Crystal  Symmetry  Method  Result
A15 Ta3Sb  -  r²SCAN  ΔHf -0.2 eV atom⁻¹
Bi2MgI2  R-3m  r2SCAN+rVV10  magnetic moment per atom 0.0 μB per atom